Computed values

1. OH-terminated α-cristobalite SiO2(101), 4.9 single SiOH/nm², reaction O-SiMe3* + Zr(NMe2)4 → O-Zr(NMe2)3* + SiMe3(NMe2) (inhibitor's displacement; following O-H* + SiMe3(NMe2) → O-SiMe3* + HNMe2; the grafted Si is bonded to one O of the surface), lateral cell area of 1.63 nm²: RPBE//r2SCAN+rVV10 (remark: not checked against measurements; a barrierless path may exist; other bonds change too; the saddle may be that of another motion) E_a,rev (from adsorbed products) 2.39 eV
2. 4H-SiC in P63mc, Ta on Si's site, 4H polytype, charge 0, spin 1/2, on the quasi-cubic site of Si, about C1 symmetry, nucleus: Si with 4 C at 1.87 to 1.90 Å, 3.21 Å from the atom with the most spin: PBEsol on HSE06 geometries (remark: not fully relaxed; the isotropic part lacks core polarization) A_iso(²⁹Si) -53.9 MHz, ²⁹Si anisotropic HFCC A_aniso (A∥ = A_iso + 2A_aniso) -2.21 MHz
3. Hf in P63/mmc, #194, vacancy-assisted sodium migration, substituting for Hf, as a complex with a vacant Hf site: DFT-r2SCAN local magnetic moment on Na in the most stable configuration 0 μ_B, relaxation volume in the lowest-energy state -5.9 Å3, d_min(Na-Hf) in the lowest-energy configuration 3.10 angstrom
4. Cu (fcc) sigma-9 (114)[1-10] symmetric tilt boundary containing F, one impurity atom per 1.08 nm²: DFT-PBEsol (remark: only its sign in r2SCAN was checked against measurements) Rice-Wang strengthening energy per solute atom (positive = strengthening, negative = embrittling), solute left at its as-cleaved site -1.90 eV
5. a-Si:H with 10 at.% H (H12Si108 model), reaction Si-H + HCl → Si-Cl + H2 of one molecule with one Si-H bond, at one 1.5 Å bond picked for a low product, with the attacked Si bonded to 1 H and 3 Si, and the leaving H to 1 Si, before the molecule comes: r2SCAN+rVV10 (remark: a learned potential made the glass) Bader atomic charge Q of the attacked silicon centre 0.71 e, Bader charge on the leaving H atom -0.63 e
6. amorphous In-Ga-Zn oxide (In:Ga:Zn = 1:1:4), Zn atom (bonded to 4 O; to 5 O without the defect; 2.27 Å from the defect) at an O vacancy holding one H (charge -1; as H on metal; the missing O was bonded to 2 Ga and 2 Zn; nearest metals Zn at 1.3 Å, Ga at 1.9 Å, Ga at 2.4 Å, Zn at 2.5 Å and Zn at 2.9 Å): LAK on r2SCAN geometries (remark: such values missed their lab check; a learned potential made the glass; metals trap two of the electrons, and in HSE06 such forms are almost never as stable as charge +1) nuclear quadrupole coupling constant C_Q of ⁶⁷Zn 14.3 MHz
7. clean Ni(111) single-crystal surface, ordered monolayer of the phosphonic acid C11H25O4P (R-PO(OH)2 → RPO3H* + ½ H2, R = 11-hydroxyundecyl), 3.85 molecules/nm², 1 per cell: r2SCAN+rVV10 on rev-vdW-DF2 geometries (remark: this kind of calculation missed its lab check; such changes were mostly too negative) work-function modification Δϕ due to the coating -1.65 eV
8. monoclinic Hf0.5Zr0.5O2 of space group P21/c doped with Sc at a 3.12% cation-site fraction and H at a 1.56% anion-site fraction, zero pressure, one Zr16Hf15ScO63H SQS: DFT-r2SCAN (remark: not checked against measurements) shortest edge length of the pseudo-cubic unit cell 5.137 angstrom, length of the middle pseudocubic axis 5.196 angstrom, longest cell edge in the pseudocubic setting 5.313 angstrom
9. H2O(a) → OH(a) + H(a) on Ir(211) precovered with 1.6 hexafluoroacetylacetonato ligands/nm², 1.82 nm² cell, hfac: hexafluoroacetylacetonate: r2SCAN+rVV10//rev-vdW-DF2 (remark: the same calculation in rev-vdW-DF2 missed its lab check on clean surfaces' barriers; any barrier to entering the layer is left out) TS energy vs. gas-phase reactant -0.30 eV
10. organosilicate glass (SiCOH) with CH2 as a quarter of its bridges (modelled as Si32C16O48H32), reaction Si-O + H2S → Si-SH + H-O of one molecule with one Si-O bond, at one 1.64 Å bond picked for a low transition state, with the attacked Si bonded to 3 O and 1 C, and the leaving O to 2 Si at an angle of 135° to the bond: PBE0-D3(BJ) on r2SCAN+rVV10 geometries (remark: not checked against measurements; the glass is a bond-switching model) energy of the pre-reaction complex relative to the gas-phase molecule and the bare glass -0.19 eV
11. GaSb (F-43m) at 6.25% Si occupancy of the Ga site (1.1×10²¹ Si atoms per cm³), periodic impurity array (q = 0), undoped r2SCAN+rVV10 latt. params., w/o SOC: LAK on r2SCAN geometries (remark: the same calculation in HSE06 missed its lab check; the sampled k-points may miss some valleys) absorption-edge blueshift for the pristine host with as many added electrons and a uniform compensating background 0.605 eV, electron optical effective mass (undoped host, same electron concentration, jellium background) 0.211 mₑ, bare plasma energy of the jellium-doped host at the same electron density 2.68 eV
12. polar Pca2₁ phase of Hf0.5Zr0.5O2 with 3.12 cat.% Sr and compensating vacancies on 1.56% of O sites, epitaxially strained to the (111) plane of the polar phase at -2% biaxial strain, in its own lowest-energy orientation, single Zr16Hf15SrO63 SQS: HSE06 on r2SCAN+rVV10 geometries (remark: not checked against measurements) highest occupied electronic level measured from that of the polar Pca2_1 film, with energies lined up at the anions 0.00 eV, lowest unoccupied level relative to that of the polar Pca21 film, aligned at the anions 0.00 eV
13. the reaction AlH(Cp)* → Al(Cp)* + H* on Al/Ru-terminated RuAl(110): harmonic transition-state theory on RPBE//rev-vdW-DF2 (remark: an adsorbate's ring lies on the surface, and has nearly left its metal) log10 k_fwd (s⁻¹) at 200 °C 11.9, log10 k_fwd (s⁻¹) at 300 °C 12.1, log10 k_fwd (s⁻¹) at 400 °C 12.3
14. NiSi (nickel silicide) in Pnma, #62, free-standing (010) slab, 1.17 nm thick,, slab of 7 atomic layers, ordered Cl adlayer (3.5 atoms/nm²) on the top surface: PBEsol on rescaled r2SCAN geometries DOS at E_F per conductor atom 0.319 states/(eV atom)
15. V_O–H complex near the interface of SiO2 with Si(001), model 3, 0.3 Å deep in Si, measured from interface 1: DFT-HSE06 (remark: one site in one model; not checked against measurements) E_bind of H (isolated-atom reference, positive = stable against loss of the atom), same charge 0 with and without the atom 1.69 eV, E_b vs. free H atom (E_F = E_V of Si, positive if bound) 2.51 eV, binding energy relative to an isolated H atom with the Fermi level at Si midgap (positive = bound) 1.95 eV, E_b vs. free H atom (E_F = E_C of Si, positive if bound) 2.09 eV
16. H-covered 2×2 InN(0001) with adsorbed N adatoms, reaction SiH4(g) + H* → SiH3* + H2(g) (exchange with a surface group; the molecule's Si atom gives one of its own H atoms to the leaving group, and takes the surface's) at a surface N adatom, lateral cell area of 1.30 nm²: transition-state theory on r2SCAN+rVV10 (remark: not checked against measurements; a higher saddle may lie on the way) base-10 logarithm of the per-site rate (s⁻¹, per free site) of barrier crossing from the gas at 1 Torr and 400 °C -8.0, base-10 logarithm of the per-site rate (s⁻¹, per free site) of barrier crossing from the gas at 1 Torr and 550 °C -5.2, base-10 logarithm of the per-site rate (s⁻¹, per free site) of barrier crossing from the gas at 1 Torr and 700 °C -3.1, log10 k_int (k_int in s⁻¹, from an intermediate) at 400 °C -9.9, log10 k_int (k_int in s⁻¹, from an intermediate) at 550 °C -5.3, log10 k_int (k_int in s⁻¹, from an intermediate) at 700 °C -2.0